[r2SCAN+rVV10] ReBrCl3 (C2/m, monoclinic): field gradient Vzz (Re) = -36.1 ×10²¹ V/m², field gradient's asymmetry (Re) = 0.17, quadrupole coupling size (Re) = 1693 MHz, highest NQR line (Re) = 505 MHz, field gradient Vzz (Br) = -46.2 ×10²¹ V/m², field gradient's asymmetry (Br) = 0.33
[r2SCAN] Zr2PtCu (Amm2): field gradient Vzz (Cu) = 3.74 ×10²¹ V/m², field gradient's asymmetry (Cu) = 0.33, quadrupole coupling size (Cu) = 19.9 MHz, highest NQR line (Cu) = 10.1 MHz
[r2SCAN] ZnPd12Fe6 (R-3, rhombohedral): field gradient Vzz (Fe) = -1.15 ×10²¹ V/m², field gradient's asymmetry (Fe) = 0.40, field gradient Vzz (Zn) = 0.59 ×10²¹ V/m², field gradient's asymmetry (Zn) = 0.00, quadrupole coupling size (Zn) = 1.74 MHz, highest NQR line (Zn) = 0.522 MHz
[r2SCAN+rVV10] C12H11NO3S2 (P2_1, monoclinic): field gradient Vzz (N) = -11.4 ×10²¹ V/m², field gradient's asymmetry (N) = 0.94, quadrupole coupling size (N) = 5.62 MHz, highest NQR line (N) = 5.53 MHz
[r2SCAN] Co2MoTa3 (Fmm2, orthorhombic): field gradient Vzz (Mo) = -1.66 ×10²¹ V/m², field gradient's asymmetry (Mo) = 0.64, quadrupole coupling size (Mo) = 0.881 MHz, highest NQR line (Mo) = 0.247 MHz, field gradient Vzz (Co) = 1.33 ×10²¹ V/m², field gradient's asymmetry (Co) = 0.30
[r2SCAN] Ti8WGa2 (C2/m): field gradient Vzz (W) = 22.6 ×10²¹ V/m², field gradient's asymmetry (W) = 0.16, field gradient Vzz (Ga) = 1.23 ×10²¹ V/m², field gradient's asymmetry (Ga) = 0.75, quadrupole coupling size (Ga) = 5.09 MHz, highest NQR line (Ga) = 2.77 MHz
[r2SCAN+rVV10] Cs5Sb2Br2 (Cmce, orthorhombic): field gradient Vzz (Sb) = -36.6 ×10²¹ V/m², field gradient's asymmetry (Sb) = 0.49, quadrupole coupling size (Sb) = 480 MHz, highest NQR line (Sb) = 138 MHz, field gradient Vzz (Br) = 0.51 ×10²¹ V/m², field gradient's asymmetry (Br) = 0.45
[r2SCAN+rVV10] AgAc2CsS4 (Cmcm, orthorhombic): field gradient Vzz (Cs) = -2.42 ×10²¹ V/m², field gradient's asymmetry (Cs) = 0.16, quadrupole coupling size (Cs) = 0.201 MHz, highest NQR line (Cs) = 0.043 MHz, field gradient Vzz (Ag) = -3.27 ×10²¹ V/m², field gradient's asymmetry (Ag) = 0.06